DFT results

Compound  Symmetry  System  Method  Result
Cs14Rb4O7  P-3  (12-33) surface  r²SCAN  surface energy 0.10 J/m2
Hf7O16Ti  P1  -  HSE06  density 9.73 g/cm³; energy above competing phases 46 meV/atom
cadmium germanium nitride (CdGeN2)  Pna21  -  DD-RSH-CAM with spin-orbit coupling  theoretical excess of the least direct gap over the band gap by DD-RSH-CAM 0.00 eV
Cu2GeMgTe4  I-42m  temperature: 900, bands: hse06, carriers: holes, doping: 19  r2SCAN's bands fitted to HSE06's (with spin-orbit coupling)  band gap of the bands used, in HSE06 with spin-orbit coupling 0.79 eV
BaCu2O4  P4/mnc  -  HSE06+D3  formation energy -1.16 eV/atom
manganese silicon nitride (MnSiN2)  Pna21  temperature: 300  r²SCAN  share of the heat-carrying phonons' scattering that is by four-phonon collisions at 300 K by the Boltzmann equation in r2SCAN 4.8 %; free path beyond which half of the heat is carried at 300 K by the Boltzmann equation in r2SCAN 499.4 nm
(110)-oriented B4CoFeMnNi surface  Pmm2  -  r²SCAN  surface energy 2.09 J/m2
Ra2PbTiO6  Fm-3m  -  r²SCAN  density-of-states mass of the electrons 0.77 mₑ; density-of-states mass of the holes 10.49 mₑ; electrons' least distance to the next band, among the states near their edge 1.80 eV; electron mass in the lightest direction 0.38 mₑ; electron mass in the heaviest direction 0.38 mₑ; distance from the electrons' edge to the other spin's 0.00 eV
Pd4Cu3H3  I4mm  -  r2SCAN+rVV10  formation energy -0.10 eV/atom
Cd2CuGaTe4  I-42m  -  HSE06+D3  formation energy -0.39 eV/atom
chlorotrifluoromethane (CClF3)  R3m  (0001) face  r2SCAN+rVV10  surface energy 0.10 J/m2
HgGaAlSiAs4  P-421m  -  HSE06  theoretical least direct gap 1.47 eV; theoretical band gap with spin-orbit coupling 1.36 eV
lanthanum vanadate (LaVO4)  P21/c  -  r²SCAN  shear modulus 43 GPa; Young's modulus 112 GPa
NpO6W  R-3  -  r2SCAN+U, with HSE06's ε∞  static dielectric constant 129.3
La4Nb3O15TiV  C2/m  -  r²SCAN  largest atomic moment 1.83 μB; magnetisation 0.00 T; size of the spin polarisation at Fermi level 0.00 %; lead of parallel spins over the best other order -24 meV per magnetic atom
spinel CoFe2S4  -  -  r²SCAN  bulk modulus 57 GPa